First-principles data

Within r²SCAN+rVV10, cadmium peroxide (Pa-3) (cell parameters taken from MgO<sub>2</sub>) is found to have a calculated band gap of 2.37 eV.

HfTiV4Mn6 (I4/mmm) was studied in GGA-PBEsol, where its calculated band gap equals 0.00 eV.

Within HSE, NaLiTiF<sub>6</sub> (P312) is found to have a calculated band gap of 7.05 eV.

Within HISS, Cs<sub>3</sub>K<sub>3</sub>Br<sub>2</sub>ClI<sub>3</sub> (Cm) is found to have a calculated band gap of 5.22 eV.

In the lab, unstrained ZnTe (zinc blende, F-43m) shows a band gap of 2.25 eV. Within HSE, zinc telluride (+4.5% [001]/[110] shear strain) is found to have a calculated band gap of 2.07 eV.

LaRu2SiGeN (I4mm) was studied in HISS+SOC, where its calculated band gap equals 0.00 eV.

ordered In<sub>0.25</sub>Al<sub>0.25</sub>Ga<sub>0.5</sub>As (Amm2) was studied in HSE, where its calculated band gap equals 1.14 eV.

Experiment gives GaAs0.75Sb0.25 (alloy, F-43m) a band gap of 1.08 eV (film, 300 K, photoemission). Within r²SCAN0, ordered GaAs<sub>0.75</sub>Sb<sub>0.25</sub> (P-4m2) is found to have a calculated band gap of 1.88 eV.

BeZn<sub>3</sub>Se<sub>4</sub> (Pm) was studied in evGW@r²SCAN, where its calculated band gap equals 3.57 eV.

Within mBJ, InGaAlAs3 (P3m1) is found to have a calculated band gap of 1.03 eV.

AgMg2GaO4 (I-42m) was studied in GGA-PBEsol, where its calculated band gap equals 0.78 eV.

Within MN12-SX, ordered MgS<sub>0.5</sub>Se<sub>0.5</sub> (R-3m) (under biaxial strain of -3% in the (0001) plane) is found to have a calculated band gap of 3.24 eV.

AlB<sub>3</sub>P<sub>4</sub> (Cm) (under biaxial strain of -0.8% in the (010) plane) was studied in M06-SX, where its calculated band gap equals 1.22 eV.

OsO4 (I-42m) (at 6 GPa) was studied in DSH, where its calculated band gap equals 5.76 eV.

As measured, AlN (P63mc) has a band gap of 6.2 eV (adamantine, 300 K). Within HSE, wurtzite AlN (P63mc) is found to have a calculated band gap of 5.65 eV.

Within optB88-vdW, AgHg<sub>2</sub>InSe<sub>2</sub>S<sub>2</sub> (Cm) is found to have a calculated band gap of 0.00 eV.

Ti2TaVC4 (P2/m) was studied in optB88-vdW, where its calculated band gap equals 0.00 eV.

HfAgZn2 (Immm) was studied in SOGGA, where its calculated band gap equals 0.00 eV.

Within SOGGA, ordered Sc<sub>0.75</sub>Ga<sub>0.25</sub>N (Cmmm) (under biaxial strain of -1.5% in the (010) plane, other dimensions fixed) is found to have a calculated band gap of 0.28 eV.

CdHg2Zn2Se5 (Imm2) was studied in r²SCAN, where its calculated band gap equals 0.35 eV.

InGa<sub>5</sub>PAs<sub>5</sub> (Pmm2) was studied in TASK, where its calculated band gap equals 1.44 eV.

Within HSE, ScB<sub>4</sub>N<sub>5</sub> (I-4m2) is found to have a calculated band gap of 1.00 eV.

Zr<sub>4</sub>O<sub>2</sub>SbS (P-6m2) (cell parameters taken from Zr<sub>4</sub>C<sub>2</sub>SbS) was studied in r²SCAN+SOC, where its calculated band gap equals 0.00 eV.

In experiments on Cs2Te (Pnma), the band gap is 3.3 eV. Within SCAN+rVV10, caesium telluride (Pnma) is found to have a calculated band gap of 2.26 eV.